First-principles data

Task: estimate the MACE-MPA-0 (machine-learned potential) result for rhombohedral lanthanum yttrium copper oxide (LaYCu₂O₆) (space group R32) (remark: doubtful: the cell and its end members may not have kept one structure).
Answer: mixing energy relative to LaCuO₃ and YCuO₃ in the R3̄c structure 3.079 meV atom⁻¹